Simulation summary

r²SCAN+rVV10 shifted to the HSE06 gap run on NbTl2CsBr8 (space group No. 10) finished: refractive index along the c axis at 589 nm = 1.84, refractive index along the b axis at 589 nm = 2.02, n(589 nm) for E ⊥ bc = 2.54
r²SCAN+rVV10 shifted to the HSE06 gap run on SrCs4Cl6 (space group No. 167) finished: refractive index perpendicular to the c axis at 589 nm = 1.62, refractive index along the c axis at 589 nm = 1.63